Simulation summary

Q: What does GGA-PBE give for Ti<sub>2</sub>ZrPb<sub>3</sub>O<sub>9</sub> (Cmm2) (at a pressure of 2.5 GPa)?
A: The theoretical direct gap E<sub>g</sub>,dir is 2.739 eV.